Task: estimate the r2SCAN+rVV10 result for the reaction Si-CH3 + HBr → Si-Br + CH4 of one molecule with one Si-CH3 bond in hydrogenated amorphous SiCN with 39 atomic percent hydrogen (simulated as Si36N22C28H54) (at the saddle point for cleavage of one 1.87 Å bond selected for a low-lying TS, attacked Si coordinated to 1 N and 3 C, departing C to 3 H and 1 Si at 111°, 111° and 112° relative to that bond) (remark: the glass is a bond-switching model; the highest of 2 saddles; a higher saddle may lie on the way).
Answer: net atomic charge on the attacked Si (Bader) 2.84 e, net atomic charge of the leaving C from Bader analysis -0.69 e, net atomic charge of the molecule's Br from Bader analysis -0.59 e and Bader effective charge of the H atom that undergoes transfer 0.30 e